Simulation summary

When SiH3 adsorbed on Mo(110) with an Cl precoverage of 8.9 nm⁻² (1.12 nm² cell) is calculated with rev-vdW-DF2 (remark: the layer rearranges into a higher form than its reference, and a lower one may exist), the closest Si(ads)–Mo(surf) contact is 2.57 Å, the closest H(ads)–Mo(surf) contact is 1.91 Å and the max. Si-H bond length (adsorbate) is 1.61 Å.
We ran rev-vdW-DF2 on cyclo-[CH(SiH2)CHCHCHCH] on Si-terminated Mo3Si(110) and found that its closest Si(ads)–Mo(surf) contact is 2.54 Å, its minimum Si-Si bond length between adsorbate and surface is 2.69 Å, its closest H(ads)–Mo(surf) contact is 1.86 Å, its closest C(ads)–Mo(surf) contact is 2.26 Å, its closest C(ads)–Si(surf) contact is 2.06 Å and its max. Si-H bond length (adsorbate) is 1.69 Å.